Simulation summary

When rock salt silver monochloride (biaxial ε_∥ = -1.5%, (110) plane) is calculated with DFT-PBEsol, the total (electronic + ionic) dielectric constant is 12.2. Experimentally, unstrained AgCl (Fm-3m) has a static permittivity of 12.3 (at 2 MHz).
When ordered Ga0.75Al0.25P (Pmm2, orthorhombic) ([100]–[010] shear strain: +1.12%) is calculated with DFT-PBEsol, the total (electronic + ionic) dielectric constant is 12.1.
We ran DFT-PBE on TiGeO4 (Cmmm, orthorhombic) (remark: doubtful) and found that its total (electronic + ionic) dielectric constant is 149.2.
We ran DFT-PBEsol on Ga2AlN3 (Imm2) (+2% uniaxial strain along [010]) and found that its total (electronic + ionic) dielectric constant is 9.9.
When BN (F-43m) (at 6 GPa) is calculated with DFT-PBE, the total (electronic + ionic) dielectric constant is 6.9. Experiment gives BN (zincblende, F-43m) at ambient pressure a static permittivity of 7.1.
We ran DFT-PBE on zinc-blende CdS (F-43m) (+1.5% biaxial strain in the (111) plane, other dimensions held) (remark: doubtful) and found that its total (electronic + ionic) dielectric constant is 10.9. In experiments on unstrained CdS (hexagonal, P63mc), the static permittivity is 8.9 (single crystal).
We ran DFT-PBEsol on elpasolite dipotassium sodium aluminum hexafluoride (biaxial ε_∥ = -1.5%, (111) plane) and found that its total (electronic + ionic) dielectric constant is 7.0.
When ordered MgS0.5Se0.25Te0.25 (P3m1, trigonal) (biaxial ε_∥ = -3%, (0001) plane) is calculated with DFT-PBE (remark: doubtful), the total (electronic + ionic) dielectric constant is 7.3.
When ordered Sc0.5In0.5N (Pmn2_1, orthorhombic) (ε = +2.4% along [001], all other strain components zero) is calculated with r2SCAN+D3(BJ), the total (electronic + ionic) dielectric constant is 12.0.
When KLaO2 (R-3m, rhombohedral) is calculated with DFT (LDA), the total (electronic + ionic) dielectric constant is 16.8.
When ordered WS1.5Se0.5 (P3m1, trigonal) ((0001) in-plane biaxial strain of +2.4%, no out-of-plane cell relaxation) is calculated with PBE+D3(BJ) (remark: doubtful), the total (electronic + ionic) dielectric constant is 12.3.
We ran DFT-PBEsol on ordered Mg0.5Zn0.5O (Pmmn, orthorhombic) and found that its total (electronic + ionic) dielectric constant is 16.0.